First-principles data

- amorphous InGaZnO_x (In/Ga/Zn molar ratio 10/1/1), In atom (bonded to 5 O; 3.98 Å from the defect) at interstitial H (charge -1; as H on metal; nearest metals Zn at 1.9 Å, Ga at 2.0 Å, In at 2.1 Å, In at 3.1 Å and In at 3.1 Å): LAK on r²SCAN geometries (remark: such values missed their lab check, which had only other elements; a learned potential made the glass; usually not the lowest form at this charge) quadrupole coupling C_Q of ¹¹⁵In 162 MHz